Q: What does r²SCAN+rVV10 give for the etch reaction CuCl(s) + 2 NMe3(g) → CuCl(NMe3)2(g) of bulk CuCl (space group F-43m)?
A: The net reaction energy per atom removed is 0.08 eV.

Q: What does HSE06-D3(BJ)//r²SCAN+rVV10 give for the reaction Sn* + 4 F* + 3 HNMe2(g) → Sn vacancy + SnF(NMe2)3(g) + 3 HF(g) at a top Sn atom (originally bonded to 6 F) on (001)-oriented SnF4 surface (1.65 nm² cell) (remark: r2SCAN+rVV10 missed its lab check on which materials etch)?
A: The net reaction energy per atom removed is 5.35 eV.